DFT results

DFT-PBE predicts that TiSO5 in Pnma (+0.8% biaxial strain in the (100) plane) has an E_strained − E_unstrained of 0.596 meV/atom and a direction-averaged in-plane stress σ_ip (positive for tension) of 1.197 GPa.